Calculations on Ba2AlTe3O12 in R-3m with DFT (r2SCAN) yield a distance between the nearest aluminum and oxygen atoms of 1.89 Å, a distance between the nearest tellurium and oxygen atoms of 1.89 Å and a distance between the nearest barium and oxygen atoms of 2.89 Å. With r²SCAN+U, we obtain for Ba2YCo2F11 in P32 a fluorine 2p occupation number per atom of 5.7 and an occupied F 2p band center relative to the valence band maximum of -3.51 eV. Calculations on Ba6AsSe2Cl3 in C2/m with r²SCAN+rVV10 yield a real part of the dielectric function at 633 nm of 2.5 and an imaginary part of the dielectric constant at a wavelength of 633 nm of 0.32. With DFT (r2SCAN), we obtain for PbCuScSeS2 in Cmcm an electron effective mass m* of 0.62 m₀. With hybrid DFT (HSE06), we obtain for ZrCrAl in Imma a theoretical bandgap energy of 0.00 eV. Calculations on RbBrCl2 in R-3m with hybrid DFT (HSE06) yield a theoretical bandgap energy of 3.49 eV. With r²SCAN+SOC, we obtain for Ca2MnO4 in I4/mmm a magneto-crystalline anisotropy energy density K_MCA of 0.069 MJ/m³ and a magnetocrystalline energy of 0.035 meV per magnetic atom. Calculations on Sr2ScPd4Sn3 in P-4m2 with DFT (r2SCAN) yield a ħω_p (intraband, unscreened) of 3.42 eV, a minimum principal-axis bare plasma energy ħω_p,min of 2.09 eV, a first (lowest) plasmon energy of 12.01 eV, a localized surface plasmon resonance quality factor −ε1/ε2 at 633 nm of 0.44, an absorptance averaged over the solar spectrum in the opaque limit of 41 % and a luminous transmittance of a 10 nm thick film of 42 %. With DFT (r2SCAN), we obtain for V2RhPtH in P4/mmm a 3d-projected local density of states at the Fermi level per eV per vanadium atom of 0.90, a 4d-projected local density of states at the Fermi level per eV per rhodium atom of 0.28, a 5d-projected local density of states at the Fermi level per eV per platinum atom of 0.17 and a 1s-projected local density of states at the Fermi level per eV per hydrogen atom of 0.011. With DFT (r2SCAN), we obtain for Sc2SnS4 in Cmcm an elastic stiffness C11 of 130 GPa, an elastic stiffness C12 of 38.7 GPa, an elastic stiffness C13 of 35.3 GPa, an elastic stiffness C22 of 103 GPa, an elastic stiffness C23 of 44.1 GPa and an elastic stiffness C33 of 98.0 GPa. Calculations on YScAgAu in P4mm with DFT (r2SCAN) yield an imaginary part of the interband dielectric function at 3 eV of 6.7 and an imaginary part of the interband dielectric function at 5 eV of 5.6. With r²SCAN+U, we obtain for Ca2NpVO6 in P21/c a spin splitting between the valence band edges of 2.15 eV and an E_CBM(opposite spin) − E_CBM of 0.75 eV. With DFT (r2SCAN), we obtain for Ti5Fe4Cu in P4/mmm an optical absorption per unit volume of a small spherical particle in water between 400 and 700 nm of 9.8 μm²/μm³ and an optical absorption per unit volume of a small spherical particle in water between 700 and 1350 nm of 5.0 μm²/μm³. Calculations on FrAgZrSe3 in Cmcm with r²SCAN+rVV10 yield an average Bader volume of Fr of 39.6 Å^3, an average Bader volume of Ag of 19.8 Å^3, an average Bader volume of Zr of 13.9 Å^3 and an average Bader volume of Se of 32.3 Å^3. With DFT (r2SCAN), we obtain for LaZn2Ge2 in P4/nmm a ħω_p (intraband, unscreened) of 4.74 eV, a minimum principal-axis bare plasma energy ħω_p,min of 1.62 eV, a first (lowest) plasmon energy of 14.19 eV, an absorptance averaged over the solar spectrum in the opaque limit of 38 %, a luminous transmittance of a 10 nm thick film of 17 % and a width of the energy range where the principal components of Re ε differ in sign of 0.32 eV. Calculations on LaScCu2Ga2 in P-3m1 with DFT (r2SCAN) yield a lanthanum 5d occupation number per atom of 2.0, a mean energy of the filled lanthanum 5d states measured from the Fermi level of -1.92 eV, a lanthanum 4f occupation number per atom of 0.1, a mean energy of the filled lanthanum 4f states measured from the Fermi level of -1.34 eV, a scandium 3d occupation number per atom of 1.9 and a mean energy of the filled scandium 3d states measured from the Fermi level of -2.04 eV. With r²SCAN+SOC, we obtain for CuInHfSe3 in P21/m a spin-splitting energy ΔE (VB) of 0.00 meV, a valence-band linear Rashba/Dresselhaus spin-splitting coefficient of 0.00 eV Å, a spin splitting of the conduction band of 0.00 meV and a linear spin-splitting coefficient of the conduction band of 0.00 eV Å. Calculations on LuPdZn in P-62m with DFT (r2SCAN) yield a lutetium 5d occupation number per atom of 2.3, a mean energy of the filled lutetium 5d states measured from the Fermi level of -2.67 eV, a lutetium 4f occupation number per atom of 14, a mean energy of the filled lutetium 4f states measured from the Fermi level of -5.17 eV, a palladium 4d occupation number per atom of 9.4 and a mean energy of the filled palladium 4d states measured from the Fermi level of -3.68 eV. Calculations on ordered In0.5Al0.5F2 in P4/mmm with hybrid DFT (HSE06) yield a theoretical bandgap energy of 3.92 eV. Calculations on In2Ta2NbS6 in R32 with DFT (r2SCAN) (remark: metallic, and in good metals electrons carry most of the heat) yield a K/G of 1.27, a longitudinal wave velocity of 3.37 km s⁻¹, a transverse acoustic velocity of 2.09 km s⁻¹, an average sound velocity of 2.31 km s⁻¹, a T_Debye of 243 K and a κL,min of 0.53 W m-1 K-1. With DFT (r2SCAN), we obtain for CaPtZn in Pnma a distance between the nearest platinum and zinc atoms of 2.60 Å and a distance between the nearest calcium and platinum atoms of 2.98 Å. Calculations on AgCdInSe3 in Cm with r²SCAN+rVV10 shifted to the HSE06 gap yield a long-wavelength refractive index of 2.72, a clamped-ion dielectric permittivity ε(∞) of 7.38, a refractive index at 589 nm of 2.74, a birefringence in the long-wavelength limit of 0.068, a Δn at 589 nm of 0.330 and an E_onset (direct absorption, α = 1/μm) of 0.77 eV. Calculations on Sc5Ni4Pt in P4/mmm with DFT (r2SCAN) yield a real part of the dielectric function at 633 nm of -1.9 and an imaginary part of the dielectric constant at a wavelength of 633 nm of 6.8. With DFT (r2SCAN), we obtain for Ti2Rh3Zn2 in C2/m an optical absorption per unit volume of a small spherical particle in water between 400 and 700 nm of 9.1 μm²/μm³ and an optical absorption per unit volume of a small spherical particle in water between 700 and 1350 nm of 4.2 μm²/μm³. Calculations on Ca2ZnFeO6 in R-3 with hybrid DFT (HSE06) yield a size of the largest magnetic moment inside any iron atomic sphere of 3.00 μ_B, a size of the largest magnetic moment inside any oxygen atomic sphere of 0.19 μ_B and a size of the largest magnetic moment inside any zinc atomic sphere of 0.11 μ_B. Calculations on Sr2PdIrO6 in C2/m with DFT (r2SCAN) yield a mean atomic spin moment of iridium including its induced spin density of 3 μ_B. Calculations on MnWN2 in Pbcm with r²SCAN shifted to the HSE06 gap yield a theoretical offset of the absorption onset above the band gap of 0.78 eV, an E_onset (direct absorption, α = 10/μm) of 2.10 eV, a direct absorption coefficient at 589 nm of 10 per μm and a photovoltaic efficiency limit of a 0.5 μm film from direct optical transitions of 12.7 %. With DFT (r2SCAN), we obtain for ordered Cs0.125Rb0.5K0.375F in R-3m a fluorine 2p occupation number per atom of 5.8 and an occupied F 2p band center relative to the valence band maximum of -0.59 eV. With hybrid DFT (HSE06), we obtain for Zn5Al2S8 in I-4m2 a theoretical Eg (direct) of 3.55 eV and a theoretical fundamental gap including spin–orbit effects of 3.54 eV. With DFT (r2SCAN), we obtain for Cs2Cu(SO4)2·6H2O in P21/c a magnetic moment of 0.03 Bohr magnetons per atom. Calculations on IrIn3F in Cmmm with hybrid DFT (HSE06) yield a theoretical bandgap energy of 0.00 eV. With DFT (r2SCAN), we obtain for Mg2TaAl5 in I4/mmm a real part of the dielectric function at 633 nm of -2.6 and an imaginary part of the dielectric constant at a wavelength of 633 nm of 36.